{"formula": "free pair of neutral helium and cesium atoms", "case": "lowest electronic state found, relative to the separate atoms", "xc": "scalar-relativistic CCSD(T)", "remark": "not checked against measurements", "interaction energy (2.8 Å apart) [eV]": 0.164, "interaction energy (3 Å apart) [eV]": 0.118, "interaction energy (3.25 Å apart) [eV]": 0.084, "interaction energy (3.5 Å apart) [eV]": 0.062}
{"formula": "an isolated pair of neutral Cl and Ca atoms", "case": "lowest electronic state found, relative to the separate atoms", "xc": "scalar-relativistic r2SCAN", "remark": "not checked against measurements", "interaction energy (0.15 Å apart) [eV]": 11743.2, "interaction energy (0.2 Å apart) [eV]": 6744.0, "interaction energy (0.25 Å apart) [eV]": 4315.0, "interaction energy (0.3 Å apart) [eV]": 2938.2, "interaction energy (0.35 Å apart) [eV]": 2017.3, "interaction energy (0.4 Å apart) [eV]": 1430.3}